Computed values

compound & symmetry & case & theory & calculated band gap [eV] \\
\hline
Ti₄Mn₄Co₄SnGe₃ & No. 215 & - & HSEsol & 1.10 \\
In₃AlP₃As & No. 38 & - & PBEsol & 0.65 \\
MnFeAl₂ & - & (110) film, around 8 angstroms thick, outermost iron swapped out for cobalt & r2SCAN & 0.00 \\
CsLiTlBi & No. 160 & - & HSE12 & 0.77 \\
L1₂-ordered Pd₃Ag (3 1 1) surface & - & 10.6 Å thick layer & HSE06 & 0.00 \\
Sc₃GeTe₂ (0 0 1) surface & No. 70 & 18.0 Å thick layer & HSE06 & 0.00 \\
BaLa₂O₂ (1 0 1) surface & No. 139 & 12.2 Å thick layer & WC & 0.00 \\
TiV₂C₂ (112̄0) surface & No. 166 & 7.3 Å thick layer & HSE06 & 0.00 \\
MgHgZn2S4 & R3m & (11-20) surface, 7.8 Å film & HSE06 & 2.90 \\
RuFeP2 & Pmc21 & - & HSE06 & 0.00 \\
CaWF₆ (1 1 0) surface & No. 225 & 8.9 Å thick layer & PBEsol & 0.00 \\
LiSbO2 & P21/m & - & LDA & 3.13 \\
W₂AlInO₈ & No. 8 & - & r2SCAN & 1.16 \\
Cu₅Sb & - & (010) film, slab thickness of about 8 Å & r2SCAN & 0.00 \\
Ti6CON & P42nm & - & vdW-DF-C09 & 0.00 \\
Ni₄Au₃Al & No. 69 & - & r2SCAN & 0.00 \\